Calculated properties

| compound | space group | system | method | result |
|---|---|---|---|---|
| tetragonal Ga$_2$Ni$_4$FeMn | P4/mmm, #123 | - | HSE06 hybrid DFT | net spin moment 1.1 μB/atom |
| PdPtTe2 | P-6m2 | 2 + 2 superlattice | DFT (PBEsol) | DOS within ~0.4 eV of E$_F$ 0.528 states/eV per atom |
| orthorhombic Al$_3$CuNiCo | Pmma, #51 | 2/2 SL | SevenNet-0 (machine-learned potential) | VRH shear modulus G 22.05 GPa; VRH Young's modulus 63.01 GPa; Poisson's ratio from the Hill-averaged bulk and shear moduli 0.428; polycrystalline longitudinal sound velocity 5.482 km s⁻¹; transverse wave speed c$_T$ in a polycrystalline solid 1.938 km s⁻¹; Debye characteristic temperature from elastic data 283.7 K |
| In2BrCl | Pmmn | 4 + 4 superlattice | PET-OMat-S (machine-learned potential) | enthalpy of formation -0.9 eV per atom |
| tetragonal CaSrRb$_2$P$_2$ | P$\bar{4}$m2, #115 | - | PET-OMat-S (machine-learned potential) | enthalpy of formation -0.7 eV per atom |
| tetragonal AlTiW$_2$Ta$_4$ | P4/mmm, #123 | 1/1 SL | DFT-LDA | DOS within ~0.4 eV of E$_F$ 0.909 states/eV per atom |
| orthorhombic Cr$_5$W | Cmmm, #65 | - | r2SCAN meta-GGA | crystal density 10.14 g/cm3; average nearest-neighbor distance 2.445 angstrom; a 4.109 angstrom; cell parameter along the b axis 12.21 angstrom; c 2.898 angstrom; avg. distance from W to its 8 NNs 2.538 angstrom |
| tetragonal B$_2$AsP | P$\bar{4}$m2, #115 | 3/3 SL | HSE06 hybrid DFT | photon energy at which the absorption coefficient reaches 10 μm⁻¹ 4.278 eV; reflectivity R(λ = 589 nm) 24.31 %; refractive index at a wavelength of 589 nm 2.945; 589 nm extinction coefficient 0.001; refractive index at a wavelength of 193 nm 4.812; 193 nm extinction coefficient 1.877 |